fcc Ir in Fm3̄m, #225 (at 12 GPa) was studied in DFT (r2SCAN), where its density of electronic states g(E) within roughly 0.2 eV on either side of the Fermi level equals 0.849 states/eV per atom and its Fermi-surface average of vF equals 8.416 10⁵ m/s.
Within DFT-LDA, AuCu3-type In₃Y ((001) biaxial strain, ε = +0.5%) is found to have a density of electronic states g(E) within roughly 0.2 eV on either side of the Fermi level of 0.438 states/eV per atom, a Fermi-surface average of vF of 7.184 10⁵ m/s, a strain energy Es of 0.495 meV per atom and an average in-plane stress (σxx + σyy)/2 (tensile > 0) of 0.724 GPa.
Within DFT (PBE), ordered W₀.₅Mo₀.₅C in P6̄m2, #187 is found to have a density of electronic states g(E) within roughly 0.2 eV on either side of the Fermi level of 0.182 states/eV per atom and a Fermi-surface average of vF of 5.252 10⁵ m/s.
NiAs-type CuSn was studied in DFT (PBE), where its density of electronic states g(E) within roughly 0.2 eV on either side of the Fermi level equals 0.330 states/eV per atom and its Fermi-surface average of vF equals 11.53 10⁵ m/s.